Computed values

At the r2SCAN level, trigonal Ca3Pd4Sn2P2 (space group #164) shows a heat of formation of -0.85 eV/atom.
At the r2SCAN level, orthorhombic WRh5Pt6 (space group #71) shows a heat of formation of -0.14 eV/atom.